Task: estimate the r2SCAN+rVV10 result for BiInTa2O8 (P-1).
Answer: compression modulus 155 GPa

Q: What does DFT-r2SCAN give for Ca3CrN3 (Cmcm)?
A: The shear elastic modulus is 55 GPa and the modulus of elasticity is 139 GPa.

Task: estimate the DFT-r2SCAN result for Mg3Ta2O8 (I4_1/a).
Answer: mass per unit volume 6.35 g/cm3, decomposition energy ΔE_d (compound minus competing phases) 61 meV per atom and cohesive energy per atom 6.41 eV atom⁻¹

Q: What does Boltzmann equation in r2SCAN give for Al2AsP (R3m)?
A: The Wigner coherence term as a fraction of the total lattice thermal conductivity at 300 K (r2SCAN, Boltzmann transport) is 0.15 %, the κ_L,max/κ_L,min at 300 K (r2SCAN, BTE) is 1.39, the κ_lat along the lowest-conductivity axis (T = 300 K, BTE, r²SCAN) is 49.90 W/m·K, the r2SCAN Boltzmann-equation mean phonon linewidth relative to frequency at 300 K is 0.33 % and the average lattice thermal conductivity at 300 K from the Boltzmann transport equation with r2SCAN is 62.83 W/m·K.

Q: What does r2SCAN+rVV10 give for hexagonal Sb2Te?
A: The volume is 31.8 Å³/atom.

Q: What does DFT-r2SCAN give for the (100) surface plane of Zn2TiO4 (dizinc titanate) (C2/m)?
A: The VBM depth below vacuum is 6.20 eV.

Q: What does PBE0 give for tetragonal lutetium lithium fluoride?
A: The ε(0) is 7.7.

Task: estimate the DFT-r2SCAN result for NdCu3Ni4O12 (Im-3).
Answer: compression modulus 222 GPa